cubic ZrRuTe in F-43m
functional: r²SCAN
nearest neighbours (Ru–Te): 2.72 Å
nearest neighbours (Zr–Ru): 2.72 Å

Sb10S3 in R-3m
functional: r²SCAN+rVV10
nearest neighbours (Sb–S): 2.74 Å
nearest neighbours (Sb–Sb): 2.88 Å

GeSb4S7 in P-3m1
functional: r²SCAN+rVV10
nearest neighbours (Sb–S): 2.65 Å
nearest neighbours (Ge–S): 2.71 Å

K4P2O7 in P63/mmc
functional: r²SCAN
nearest neighbours (P–O): 1.52 Å
nearest neighbours (K–O): 2.59 Å

monoclinic SrGa2As2 in P2/m
functional: r²SCAN
nearest neighbours (Ga–Ga): 2.41 Å
nearest neighbours (Ga–As): 2.50 Å
nearest neighbours (Sr–As): 3.08 Å

rhombohedral Sr3GdRhO6 in R-3c
functional: r²SCAN
nearest neighbours (Rh–O): 2.09 Å
nearest neighbours (Gd–O): 2.31 Å
nearest neighbours (Sr–O): 2.54 Å

LiBeP in P4/nmm
functional: r²SCAN
nearest neighbours (Be–P): 2.23 Å
nearest neighbours (Li–P): 2.58 Å

NaNpF4 in I41/amd
functional: r²SCAN
nearest neighbours (Np–F): 2.40 Å
nearest neighbours (Na–F): 2.45 Å

tetragonal tungsten bronze Ba3Ta5O15
functional: r²SCAN
nearest neighbours (Ta–O): 1.96 Å
nearest neighbours (Ba–O): 2.80 Å

Ag2Mg2F7 in Fd-3m
functional: r²SCAN
nearest neighbours (Mg–F): 1.97 Å
nearest neighbours (Ag–F): 2.22 Å

monoclinic LaAgSe2 in P21/c
functional: r²SCAN+rVV10
nearest neighbours (Ag–Se): 2.60 Å
nearest neighbours (La–Se): 3.03 Å

tetragonal Sr4GeS5 in I4
functional: r²SCAN+rVV10
nearest neighbours (Ge–S): 2.36 Å
nearest neighbours (Sr–S): 2.96 Å